Computed values

Formula	Symmetry	System	Theory	Remark	Result
Nb4N5	I4/m	point defect Na(Nb), 25% Na	WC	-	density of states within about 0.4 eV of the Fermi energy 0.190 states/eV per atom
RbNbCl6	R-3	(11-20) surface, 9.4 Å film	PET-OMAD-S (machine-learned potential)	-	surface energy 0.03 J m-2
RbLuO2	P63/mmc	(11-20) surface, 6.8 Å film	BEEF-vdW	-	conduction band minimum below the vacuum level 1.76 eV
Al4Pt3IrY2	P-4m2	-	r2SCAN+D3(BJ)	-	density of states within about 0.4 eV of the Fermi energy 0.506 states/eV per atom
In2V4CN	P-3m1	point defect Si(C), 1 in 4	r2SCAN meta-GGA	-	a 3.106 Å; unit-cell edge length c 13.21 Å; average distance from the dopant site to its 6 nearest neighbors 2.275 Å; change in average atomic volume 5.102 %
Mo2V3ZrGe4	Amm2	-	DFT-LDA	doubtful: it includes the strain energy of another functional's geometry	enthalpy of mixing ΔH_mix from the P4/mbm end members V2MoGe2 and Zr2MoGe2 48.25 meV atom⁻¹
TaMoIr2Co4	Amm2	neutral Ir vacancy, 32-atom cell, from the pure elements	r2SCAN+rVV10	doubtful: it includes the strain energy of another functional's geometry	E_f 3.33 eV
Al2Pt7Ca3	C2/m	neutral point defect v(Ca) (20-fold site), 36-atom cell, from the pure elements	HSE06 hybrid DFT	doubtful: it includes the strain energy of another functional's geometry	E_f 2.51 eV
Sc7CoCl12	R-3	-	LC-ωPBE	-	theoretical largest Eg near the Fermi energy 5.386 eV; theoretical HOMO-LUMO gap 5.386 eV
ZrY2CaP4	P2/m	point defect Ti(Zr), 1 in 4	vdW-DF2	-	density of states within about 0.4 eV of the Fermi energy 0.178 states/eV per atom
ordered Mg0.875Zn0.125	P-6m2	neutral point defect v(Zn), 48-atom cell, Zn-rich	r2SCAN meta-GGA	doubtful	E_f 0.96 eV
CuPtW	P4/nmm	-	PET-OMat-S (machine-learned potential)	-	elastic constant C44 80.62 GPa; ν (Hill average) 0.325; longitudinal sound velocity vl (polycrystalline) 4.419 km/s; isotropic aggregate VS 2.250 km/s; θD from the mean sound velocity 307.9 K
Y2Ni4Ge3Si	P-4m2	-	r2SCAN meta-GGA	-	a 4.011 Å; unit-cell edge length c 9.610 Å
Mg3Pb4Se7	C2/m	neutral H interstitial, 42-atom cell	HSE06 hybrid DFT	-	theoretical largest Eg near the Fermi energy 1.403 eV; theoretical HOMO-LUMO gap 0.000 eV
Al6Ni3PtCo2	P2/m	(100) facet, 6.1 Å film	r2SCAN meta-GGA	-	total magnetic moment per atom 0.18 μ_B/atom
barium silicide	C2/m	point defect Ga(Si) (site 2 of 2), 1 in 16	HSE06 hybrid DFT	-	substitution energy E_sub -0.44 eV
L21 AlCu2Ti	-	point defect Ta(Ti), 1 in 8	DFT (PBEsol)	-	substitution energy E_sub 1.09 eV
Pd4La2As3P	P-4m2	neutral point defect v(Pd) (site 2 of 3), 40-atom cell	DFT (PBEsol)	-	density of states within about 0.4 eV of the Fermi energy 0.386 states/eV per atom
NiTiHf2	P4/mmm	(110) facet, 8.8 Å film	r2SCAN meta-GGA	-	surface energy 1.78 J m-2
Sn4InSr	Immm	-	DFT (PBEsol)	without LO-TO splitting	highest Γ-point phonon frequency 133 cm⁻¹
La2GeI2	R-3m	point defect Te(I), 12.5% Te	HSE06 hybrid DFT	doubtful	cell spin magnetic moment 0.000 μ_B; largest atomic spin magnetic moment 0.000 μ_B
Mo5WTa6	Immm	-	BEEF-vdW	doubtful: it includes the strain energy of another functional's geometry	ΔEf -0.17 eV per atom
Bi2Sb2S3Te3	-	sheet	DFT (PBEsol)	-	conduction band minimum below the vacuum level 4.95 eV
CuCo7	Fm-3m	neutral point defect Co(Cu), 32-atom cell	r2SCAN meta-GGA	-	density of states within about 0.4 eV of the Fermi energy 0.828 states/eV per atom; degree of spin polarisation around EF -68.94 %; cell spin magnetic moment 53.24 μ_B; largest atomic spin magnetic moment 1.932 μ_B
Be2Ge2PSb3	C2	-	r2SCAN meta-GGA	-	crystal density 5.001 g cm⁻³; average nearest-neighbor distance ⟨dNN⟩ 2.330 Å; a 12.75 Å; b lattice parameter 5.712 Å; unit-cell edge length c 5.699 Å; angle β between the conventional lattice vectors a and c 116.5 degrees
AgYCaS3	P21/m	(001) facet, 8.8 Å film	HSEsol	-	VBM depth below vacuum 5.73 eV
Ag6CaSr2	-	slab cut parallel to the (10-10) plane, about 7 Å thick ({11-20} on the underlying hexagonal axes), with Cu for the outermost Ag	HSE06 hybrid DFT	-	theoretical band gap Eg 0.00 eV
ZnCuTi4	P4/mmm	(110) facet, 6.2 Å film	DFT (PBEsol)	-	vacuum work function 4.03 eV
GaZnNO	Pmc21	-	r2SCAN meta-GGA	-	ΔEf -1.14 eV per atom
Al4PtCoRu2	Cmmm	neutral point defect Ru(Pt), 32-atom cell, from the pure elements	BEEF-vdW	doubtful: it includes the strain energy of another functional's geometry	E_f 0.78 eV
In3CuAg3	P63/mmc	(0001) facet, 11.2 Å film	rev-vdW-DF2	-	vacuum work function 4.43 eV
IrTi3O	I4/mcm	neutral point defect H(i), 30-atom cell, from the pure elements	DFT (PBEsol)	-	E_f -0.21 eV